Calculated properties

Al1 As4 Ga2 In1 (I-4) by PET-OMat-S (machine-learned potential) → volume per atom 25.1 Å³ per atom
Cu1 Ir1 Ni1 (I4mm), pressure: 7.5 GPa by PBEsol+DMFT → largest screened d-shell local moment in the paramagnetic phase 0.158 μB, largest equal-time local magnetic moment of any d shell 1.040 μB, mass enhancement factor 1.268
C1 Ge3 Pb1 Si3 (Pmm2) by hybrid DFT (HSE06) (remark: doubtful) → calculated direct band gap 0.623 eV
Ga1 Nb6 Rh1 (Pm-3) by DFT (PBEsol) → DOS near EF (about ±0.2 eV) 1.176 states/eV per atom, Voigt–Reuss–Hill shear modulus 83.86 GPa, polycrystalline Young's modulus (Hill) 220.3 GPa, elastic tensor component C11 348.6 GPa, elastic tensor component C12 121.5 GPa, elastic tensor component C44 68.34 GPa
As1 Li1 O4 Zn1 (I-4) by r2SCANh → calculated direct band gap 5.053 eV
La3 Lu1 O6 (P3m1), +2.4% axial strain in the [0001] direction by DSH+SOC → calculated electronic band gap 6.48 eV
C2 Si1 Ti2 V1 (P3m1) by DFT (PBEsol) → elastic tensor component C33 384.6 GPa, elastic tensor component C44 182.6 GPa, VRH Poisson's ratio 0.210, longitudinal wave speed cL in a polycrystal 9.183 km/s, polycrystalline transverse sound velocity 5.566 km/s, ΘD (elastic) 818.1 K
Ca1 Fe2 Si2 (I4/mmm), -1% axial strain in the [100] direction by HSE12 → calculated electronic band gap 0.00 eV